DFT results

* a-InGaZnO4 obtained at a quenching rate of 270 K ps⁻¹, 12 O atoms (those within 4 Å of the defect) at an O vacancy (charge +2; the missing O was bonded to 2 In and 1 Zn; nearest metals Zn at 2.0 Å, In at 2.0 Å, In at 2.6 Å, Ga at 3.1 Å and Ga at 3.2 Å): r2SCAN (remark: not checked against measurements; a learned potential made the glass; without the cell's charged background, about 0.2 eV higher per unit of positive charge) average defect-induced change in the initial-state O 1s binding energy of the same atoms 0.25 eV